DFT results

B35 CoSn(0001)/rhombohedral Sr3P2O8(0001) interface / r2SCAN+rVV10 with HSE06 band edges (remark: this method failed a lab check: a barrier's change between two metals on one substrate) / barrier height ΦBn 4.55 eV / barrier height ΦBp 2.98 eV
Si(001) with a Hf3Si2 overlayer, with Ga segregated at the interface / r2SCAN with HSE06 band edges (remark: this method failed its lab check) / barrier height ΦBn 0.29 eV / barrier height ΦBp 0.83 eV
P-6m2 WC(10-10) on Pnma SrHfO3(010) / r2SCAN+rVV10 with HSE06 band edges (remark: this method failed a lab check: a barrier's change between two metals on one substrate) / barrier height ΦBn 3.03 eV / barrier height ΦBp 2.71 eV
P4/nmm HfSiS(001) on P2/c GdTaO4(11-1) / r2SCAN+rVV10 with HSE06 band edges (remark: this method failed a lab check: a barrier's change between two metals on one substrate; 4f levels left out) / barrier height ΦBn 2.05 eV / barrier height ΦBp 3.55 eV
BP(110) with an Al overlayer / r2SCAN with HSE06 band edges (remark: this method failed a lab check: a barrier's change between two contacts on one III–V crystal; this method failed a lab check: a barrier's change between two nitrides or other such compounds on Si or Ge) / barrier height ΦBn 1.50 eV / barrier height ΦBp 0.45 eV
TiSi(001)/Si(111), O interstitial at the interface, 2D concentration of 1.95×10¹⁴ atoms per cm² / DFT-r2SCAN (remark: an idealized interface; this method failed its lab check) / n-type Schottky barrier ΦBn 0.18 eV / p-type Schottky barrier height 0.59 eV
P63/mmc NbSe2(0001) on P-4m2 CdZnTe2(112) [zincblende (110)] / r2SCAN+rVV10 with HSE06 band edges (remark: this method failed a lab check: a barrier's change between two metals on one substrate) / barrier height ΦBn 1.51 eV / barrier height ΦBp 0.02 eV
Si(110) with a Ga overlayer / r2SCAN with HSE06 band edges / barrier height ΦBn 0.74 eV / barrier height ΦBp 0.38 eV; vs experimental value: Ga on Si: Schottky barrier for electrons 0.72 eV (C-V)